Formula, Space group, Case, experiment, Method, Result
CdIn2SiAs4, I-42m, -, -, r²SCAN+rVV10, ρ_calc 5.38 g/cc; energy relative to the most stable decomposition products 4 meV/atom; cohesive energy (E_coh) 3.23 eV per atom
NbMnSi, P-62m, -, -, r²SCAN, formation energy per atom -0.60 eV per atom
Hg2BeTe3, Cc, -, -, r²SCAN+rVV10, hydrogenic donor binding energy 3.4 meV; donor Bohr radius 123.3 Å; ε_static (point-charge screening) 17.3
YWO4, Cmmm, -, -, r²SCAN, bulk modulus K 195 GPa
ZnIn2Te4, I-4, -, "smallest direct gap = 1.87 eV (reflectivity), band gap = 1.4 eV (indirect, photoconductivity)", HSE, theoretical E_g^dir 1.72 eV; theoretical E_g^SOC 1.41 eV
Ga4GeS4, Pa-3, (210) surface, -, r²SCAN, surface energy per unit area 0.71 J m-2
LaNi2Rh3 intermetallic, P6/mmm, "(21-30) surface, spin-restricted", -, r²SCAN, work function 3.71 eV
hafnium titanium tin oxide HfTi12Sn3O32, C2, -, -, r²SCANh, theoretical E_gap 3.82 eV